Compound; Theory; ρ(300 K) for 8 nm × 8 nm wire from r2SCAN [uOhm cm]
L21 Ru2VGa; DFT (r2SCAN); 70.7